Calculated properties

We ran r²SCAN on ZnAl2O4 spinel (Fd-3m) (at 600 K) and found that its phonon thermal conductivity is 13 W/(m·K), its isotope-pure lattice thermal conductivity (LTC) is 13 W/(m·K), its lattice thermal conductivity of a polycrystal with 100 nm grains is 8.8 W/(m·K), its lattice thermal diffusivity α<sub>L</sub> is 3.2 mm²/s, its C<sub>V</sub> is 3.94 MJ/(m³ K) and its heat-capacity-weighted mean anharmonic linewidth relative to frequency (%) is 2.0.